Simulation summary

the aqueous oxidation of the Si-H bond of SiH(SiH3)F-H (a cluster model of silicon) by HO2⁻ (3 further explicit waters, etchant at 1 mol/L, multistep oxidation) was studied in LC-ωPBE-D3(BJ)/SMD//B3LYP-D4 (remark: this method missed its lab check), where its Gibbs energy of the addition intermediate at 25 °C measured from the isolated reactants equals -29.5 kJ mol⁻¹, its G(TS2) − G(separated reactants) for H–O bond making, Si–H and O–O bond breaking and H transfer at 25 °C equals 60.9 kJ mol⁻¹ and its G(product complex) − G(separated reactants) at 25 °C equals -452.8 kJ mol⁻¹.